Simulation summary

PET-OMat-S (machine-learned potential) run on tetragonal VCuIn₂ (space group P4/mmm, no. 123) finished: min. optical phonon freq. at Γ (imag. as negative) = 92.28 cm^-1
HSE06 run on tetragonal BeCo₂Si (space group P4/mmm, no. 123) finished: min. optical phonon freq. at Γ (imag. as negative) = 208.2 cm^-1
r2SCAN run on tetragonal Sc₅Co₄In (space group P4/mmm, no. 123) finished: min. optical phonon freq. at Γ (imag. as negative) = 61.21 cm^-1
PET-OMat-S (machine-learned potential) run on cubic MoCu₃S₄ (space group P4̄3m, no. 215) finished: min. optical phonon freq. at Γ (imag. as negative) = 90.05 cm^-1
r2SCAN run on orthorhombic Ga₂AlAsN₂ (space group C222₁, no. 20) finished: min. optical phonon freq. at Γ (imag. as negative) = 123.4 cm^-1, direction-averaged optical dielectric constant = 7.726, mean long-wavelength refractive index = 2.780
PET-OMat-S (machine-learned potential) run on tetragonal Zr₈FeCoZn₂ (space group I4/mmm, no. 139) finished: min. optical phonon freq. at Γ (imag. as negative) = 59.84 cm^-1
PBEsol run on cubic Na₂LaRuO₆ (space group Fm3̄m, no. 225) finished: min. optical phonon freq. at Γ (imag. as negative) = -139.8 cm^-1
HSE06 run on tetragonal CoAuCu₂In₈ (space group I4/mmm, no. 139) finished: min. optical phonon freq. at Γ (imag. as negative) = 62.00 cm^-1
PET-OMat-S (machine-learned potential) run on tetragonal SrEu₃Mg₄ (space group P4/mmm, no. 123) finished: min. optical phonon freq. at Γ (imag. as negative) = 37.77 cm^-1
Stillinger-Weber (force field) run on trigonal CdHgZnTe₃ (space group P3m1, no. 156) finished: min. optical phonon freq. at Γ (imag. as negative) = 38.71 cm^-1
PBEsol run on tetragonal Ni₃Pt₄Cu (space group P4/mmm, no. 123) finished: min. optical phonon freq. at Γ (imag. as negative) = 55.42 cm^-1
rVV10 run on C4H5BrN2O (space group P-1), at 4 GPa finished: min. optical phonon freq. at Γ (imag. as negative) = 51.07 cm^-1